Simulation summary

We ran TASK on a gallium vacancy near the interface of an Al2O3 layer on the Ga-terminated GaAs(001) surface (depth 0.8 Å into GaAs from interface 1 (top cation-terminated GaAs(001)/Al2O3 interface), bonded to 2 As and 2 O) (remark: one site in one model; one charge is only metastable; the same calculation in HSE06 missed its lab check) and found that its 0/-1 CTL relative to the GaAs VBM is -0.22 eV.